First-principles data

[HSE06] orthorhombic Ga3NP2 (Imm2, no. 44): calculated band-gap energy = 1.1 eV
[r2SCAN+rVV10] cubic CdZrF6 (Fm-3m, no. 225): calculated band-gap energy = 6.8 eV
[HISS+SOC] (10-10) trigonal ScAgTe2 surface (P-3m1, no. 164), slab thickness = 10.8 Å: calculated band-gap energy = 1.4 eV
[AM05] Ba3Zn2Ge4, (110) film, about 8 Å thick (on the ordered crystal's own axes): calculated band-gap energy = 0.0 eV